formula, symmetry, theory, mean plasma frequency [eV]
MgPtSi, Pnma, "r2SCAN, from the Fermi surface", 4.77
NaCu₃Co₄O₁₂, Im3̄, "r2SCAN, from the Fermi surface", 1.60
YRhGe, Pnma, "r2SCAN, from the Fermi surface", 3.05
Li₂PdH₂, I4/mmm, "r2SCAN, from the Fermi surface", 3.27
CsIr₂P₂, I4/mmm, "r2SCAN, from the Fermi surface", 3.42
Sc4Ta3N5, P-3m1, "r2SCAN, from the Fermi surface", 2.74
ScTa4C3F, P-3m1, "r2SCAN+rVV10, from the Fermi surface", 2.24
Hf₃Os₂IrGe₃, Ima2, "r2SCAN, from the Fermi surface", 2.50